Computed values

- SrTi₀.₂₅Ge₀.₇₅O₃–AgNbO₃ heterointerface, pseudomorphic on SrTi₀.₂₅Ge₀.₇₅O₃(001): a dielectric-dependent hybrid + SOC (remark: this method failed a lab check: barrier for electrons) conduction band lineup (second layer measured from the first layer) -1.499 eV